[PBEsol] 211 MAX phase Hf₂AlC: second-order elastic constant C33 = 266.8 GPa, second-order elastic constant C44 = 108.6 GPa, Poisson's ratio ν_H in the Hill approximation = 0.192, polycrystalline longitudinal elastic wave velocity v_l = 5.379 km s⁻¹, transverse elastic wave velocity in the polycrystal = 3.320 km s⁻¹, θ_D from elastic constants = 430.2 K
[rev-vdW-DF2] monoclinic InGaSSe [#8]: conduction-band effective mass = 0.23 mₑ
[PET-OMAD-S (machine-learned potential)] tetragonal YSc₂InN₄ (yttrium scandium indium nitride) [#139]: E_f = -1.4 eV per atom
[HSE06+D3] rhombohedral Li₂HfCl₆ (lithium hafnium chloride) [#148], -2% axial strain in the [112̄0] direction: average strain perpendicular to the loading direction = 0.358 %